Simulation summary

1. Ca2ZnGa (Fm-3m), at the lattice parameters of Ca2AuGa: DFT-r2SCAN DOS within ~0.2 eV of E_F 0.505 states/eV per atom, Fermi velocity averaged over the Fermi surface 7.246 10⁵ m/s, unscreened plasma energy averaged over polarisation directions 5.483 eV, orientation-averaged ρλ product 13.57 10⁻¹⁶ Ω m²
2. Ti4Ta3VMn2 (Amm2): BLYP (remark: doubtful: it includes the strain energy of another functional's geometry) enthalpy of mixing ΔH_mix from the I4/mmm end members Ti2V2Mn and Ti2Ta2Mn 36.23 meV atom⁻¹
3. BaSrCu4 (Immm): DFT-HSE06 calculated energy band gap 0.0 eV
4. Pd2AuZn3 (P4/mmm): PET-MAD-S 1.6 (machine-learned potential) V/N 15 Å³/atom